Calculated properties

r2SCAN+rVV10 with HSE06 band edges run on BaBr6Th (Pmma, #51), Y substituting for Th (remark: further charges may be stable) finished: unpaired electrons (charge 0) = 1, unpaired electrons (charge -1) = 0.00